1. ZrRhPdAg in Pmmm: r²SCAN formation energy -0.59 eV per atom
2. cubic Ag1 Br1 Cl3 Na3 in Pm-3m: r2SCAN0 calculated minimum direct energy gap 5.962 eV